Simulation summary

| compound | symmetry | system | functional | remark | result |
|---|---|---|---|---|---|
| Co2PdSi2 | P4/mbm | (100) surface plane, 13.2 Å thick film | r2SCAN-L | - | density of states within about 0.2 eV of the Fermi energy 0.658 states/eV per atom |
| SrCa2Pd2 | P4/mbm | (100) surface, 3.9 Å film | PBEsol | doubtful | density of states within about 0.2 eV of the Fermi energy 0.408 states/eV per atom |
| Ca3Ge2In3Ni | P-62m | (10-10) surface plane, 12.6 Å thick film | PBEsol | - | density of states within about 0.2 eV of the Fermi energy 0.535 states/eV per atom |
| AgCoCu | C2/m | (001) surface plane, 13.5 Å thick film | HSE06 | - | density of states within about 0.2 eV of the Fermi energy 0.271 states/eV per atom; near-E_F spin polarization -15.27 % |
| BaCu2Sb2 | P4/nmm | (100) surface, 4.6 Å film | r2SCAN | - | density of states within about 0.2 eV of the Fermi energy 0.397 states/eV per atom |
| Fe3N2 | Pnma | (001) surface plane, 22.0 Å thick film | r2SCAN | - | density of states within about 0.2 eV of the Fermi energy 0.519 states/eV per atom; near-E_F spin polarization -27.77 %; largest local spin magnetic moment μ_spin 3.244 μ_B |
| AlAuHf | P-6m2 | (11-20) surface plane, 6.6 Å thick film | PBEsol | - | density of states within about 0.2 eV of the Fermi energy 0.817 states/eV per atom |
| HfO4V | P2/c | (010) surface plane, 15.3 Å thick film | PBEsol | - | density of states within about 0.2 eV of the Fermi energy 0.428 states/eV per atom; near-E_F spin polarization 99.93 %; largest local spin magnetic moment μ_spin 0.900 μ_B |
| CGeNbZr | P-3m1 | (11-20) surface plane, 6.5 Å thick film | PBEsol | - | density of states within about 0.2 eV of the Fermi energy 0.603 states/eV per atom |
| Ir4Al | I4/m | (110) surface, 8.5 Å film | PBEsol | - | density of states within about 0.2 eV of the Fermi energy 0.767 states/eV per atom |
| Co2MgZr3 | P4/mmm | (110) surface plane, 4.3 Å thick film | HSE06 | - | density of states within about 0.2 eV of the Fermi energy 0.397 states/eV per atom; near-E_F spin polarization -29.20 %; largest local spin magnetic moment μ_spin 1.466 μ_B |
| Ag2AuSr | R3m | (11-20) surface plane, 7.0 Å thick film | LDA | - | density of states within about 0.2 eV of the Fermi energy 0.348 states/eV per atom |
| C3HfZr2 | I4/mmm | (001) surface plane, 13.9 Å thick film | r2SCAN+D3(BJ)+SOC | - | density of states within about 0.2 eV of the Fermi energy 0.122 states/eV per atom |
| La5SSe4 | I4/mmm | (100) surface plane, 4.2 Å thick film | HSE06 | - | density of states within about 0.2 eV of the Fermi energy 1.194 states/eV per atom |
| Al2CuNi2 | R3m | (11-20) surface plane, 8.0 Å thick film | LDA | - | density of states within about 0.2 eV of the Fermi energy 0.575 states/eV per atom |
| MgLaPt4Al2 | R-3m | (11-20) surface, 10.7 Å film | HSE06 | - | density of states within about 0.2 eV of the Fermi energy 0.359 states/eV per atom |